Calculated properties

cubic lanthanum(III) hydride by r2SCAN => E_form -0.68 eV/atom
Mg2WO5 (space group Cmcm), holes by r²SCAN with spin–orbit coupling => 600 K Seebeck coefficient when doped to 1e+18 carriers per cubic centimeter 701 μV/K, 600 K Seebeck coefficient when doped to 1e+19 carriers per cubic centimeter 503 μV/K, 600 K Seebeck coefficient when doped to 1e+20 carriers per cubic centimeter 309 μV/K, 600 K Seebeck coefficient when doped to 1e+21 carriers per cubic centimeter 139 μV/K
YInSe3 (space group R3m), at 300 kelvin by r²SCAN+rVV10 => grain-interior phonon thermal conductivity parallel to a at 100 nm grain size 5.5 W m-1 K-1, lattice thermal conductivity κ_L of an individual 100 nm crystallite along the b axis 5.5 W m-1 K-1, phonon thermal conductivity in the c direction inside one 100 nm grain 0.90 W m-1 K-1
Mg6GaO8 (space group Fm-3m) by r2SCAN => single-axis rms displacement u_rms (Mg, 0 K) 0.049 Å, single-axis rms displacement u_rms (Ga, 0 K) 0.036 Å, single-axis rms displacement u_rms (O, 0 K) 0.052 Å